DFT results

HSE06 with spin-orbit coupling gives HgGa4Sb4Te (space group R3m) a share of Rashba's pattern in the conduction edge's spins in HSE06 of 100 %, a share of the conduction edge's spins on one axis in HSE06 of 50 %, an overall share of the conduction edge's spins on one axis in HSE06 of 50 %, a valley splitting of the valence edge in HSE06 of 0.000 meV and an excess of the least direct gap over the band gap with spin-orbit coupling in HSE06 of 0.00 eV.